First-principles data

Crystal; Space group; System; Theory; Result; experimental value
YCo2Si2; I4/mmm, tetragonal; at 20 GPa; vdW-DF-C09; calculated band gap 0.00 eV; -
C7H6P2; P21, monoclinic; -; LDA; calculated smallest direct gap 2.429 eV; -
Se; R-3m; at 4 GPa; BLYP+D3(BJ); calculated band gap 0.00 eV; Se (P3121) at ambient pressure: band gap = 1.8 eV (0 K)
Cr4SbP7; P1, triclinic; at 5 GPa; PBEsol; volume 12.9 Å³ per atom; -